Computed values

DD-PBE0 on HSE06 geometries gives a S-on-P substitution neighboring a S-on-P substitution (SP–SP) in gallium(III) phosphide (charge +1, spin 1/2, about C2v symmetry, nucleus: P with 4 Ga at 2.36 Å, 5.97 Å from the atom with the most spin, mean of 4 alike) (remark: this charge is never the stable one) a ∫(ρ↑ − ρ↓) dV over the atom's Voronoi cell of 0.009 electrons.
r2SCAN with a full core hole gives an O atom (neighbours Ga at 1.76 Å (which has 4 O), Ga at 1.83 Å (5 O)) in amorphous Ga2O3 (defect-free, quenched sample 5, 1 eV broadening, energy scale calibrated to ZnO's measured peak) (remark: such values missed their lab check; a learned potential made the glass) a leading-edge position of the O K-edge XAS at σ_abs = 0.25 Mb of 531.04 eV, an O K-edge XAS intensity-weighted average energy (IWAE, 528–548 eV) of 538.32 eV, an O K-edge XAS peak position (1st of 5 peaks) of 534.6 eV, an O K-edge absorption peak energy (2nd of 5 peaks) of 538.2 eV, an E_peak (O K-edge absorption, peak 3 of 5) of 540.1 eV and an energy of the 4th of 5 peaks in the oxygen K-edge X-ray absorption spectrum of 542.3 eV.